Computed values

1. lanthanum aluminum oxide (LaAlO) in No. 129: OFR2 volume 22 Å³/atom
2. Al3S4 in Fd-3m: LDA density of states within about 0.4 eV of the Fermi level 0.235 states/eV per atom, energy relative to the C2/m structure -22.64 meV/atom
3. intermetallic VFe3 in No. 223: WC (remark: doubtful) net moment 1.3 μB/atom
4. titanium mercury sulfide (TiHgS2) in No. 166: r2SCAN density 5.856 g/cm³, mean distance to the nearest neighbour 2.670 Å, lattice constant a 3.407 Å, lattice constant c 26.45 Å, mean distance from the Ti site to its 6 nearest neighbours 2.424 Å
5. CdBH5 in No. 15, -1% isotropic strain within the (001) plane: SOGGA mean electron mass 0.57 m_e
6. W2Mo2S5Te3 in No. 156, uniaxial strain ∥ [11-20]: -1.6%: rev-vdW-DF2 volume 20 Å³/atom
7. CsNa2TaSe3O in No. 8, pressure: 2 GPa: PBEsol volume 26 Å³/atom
8. C6F8O4 in P-1, at 3 GPa: LDA calculated smallest direct gap 2.881 eV
9. cubic PdSe2: optB88-vdW density of states within about 0.4 eV of the Fermi level 0.552 states/eV per atom
10. strontium lead tin oxide (SrPbSn2O6) in No. 121, under biaxial strain of +3% in the (100) plane, other dimensions fixed: LDA mean electron mass 0.47 m_e
11. intermetallic Ta2Ni2Au in No. 127: EAM (force field) elastic constant C44 97.61 GPa, Poisson's ratio (Hill average) 0.355, longitudinal speed of sound in a polycrystal 4.537 km/s, transverse speed of sound in a polycrystal 2.149 km/s, elastic Debye temperature 292.1 K
12. potassium iridium selenide (KIrSe2) in No. 164: HSE06 elastic constant C33 89.26 GPa, elastic constant C44 28.20 GPa, Poisson's ratio (Hill average) 0.260, longitudinal speed of sound in a polycrystal 4.034 km/s, transverse speed of sound in a polycrystal 2.296 km/s, elastic Debye temperature 266.9 K
13. intermetallic Fe3Pb2 in No. 166: MACE-MPA-0 (machine-learned potential) lowest optical phonon at the zone centre (negative if imaginary) 48.22 cm⁻¹
14. tin mercury magnesium selenide (SnHg2Mg3Se6) in No. 5: PBEsol energy of formation -0.7 eV/atom
15. Pb3Sn2HgSe6 in C2/m: vdW-DF2 energy of formation -0.5 eV/atom
16. intermetallic AuCu2Al in No. 11: PET-OMAD-S (machine-learned potential) volume 14 Å³/atom
17. mercury beryllium sulfide (HgBe4S5) in No. 82: PBE0 calculated smallest direct gap 4.938 eV, median energy of the optical transitions 8.767 eV
18. scandium titanium bismuth phosphide (ScTi3Bi2P2) in No. 164, P3m1-ordered, unlike-pair fraction 2%: r²SCAN+SOC (remark: doubtful: a label or description may not fit the structure that was computed) density of states within about 0.4 eV of the Fermi level 0.569 states/eV per atom, energy relative to the P3m1 order with 24% unlike pairs -9.984 meV/atom
19. intermetallic Ti3Cu2In3 in No. 189: SevenNet-l3i5 (machine-learned potential) (remark: without LO-TO splitting) top optical phonon 201 cm-1
20. strontium tantalum oxide (SrTa2O6) in No. 123, +2% isotropic strain within the (001) plane: TPSS onset of strong absorption (10 per μm) 3.335 eV, reflectance at 589 nm 17.51 %, refractive index at 589 nm 2.439, extinction coefficient at 589 nm 0.000, refractive index at 193 nm 0.803, extinction coefficient at 193 nm 1.084
21. anti-CdCl2-type Cs2O in No. 166, +1.5% isotropic strain within the (0001) plane: LDA (remark: without LO-TO splitting) top optical phonon 312 cm-1
22. CoNiAgCu in Pmm2: r2SCAN bulk modulus 153 GPa
23. LiAgCu4Ga2S8 in No. 38, +1% isotropic strain within the (010) plane: PBEsol density of states within about 0.4 eV of the Fermi level 0.624 states/eV per atom, energy relative to the unstrained cell 1.036 meV/atom, mean in-plane stress, positive in tension 0.914 GPa
24. CdSnSTe in No. 123: PET-MAD-S 1.6 (machine-learned potential) elastic constant C44 20.97 GPa, Poisson's ratio (Hill average) 0.283, longitudinal speed of sound in a polycrystal 3.820 km/s, transverse speed of sound in a polycrystal 2.100 km/s, elastic Debye temperature 233.5 K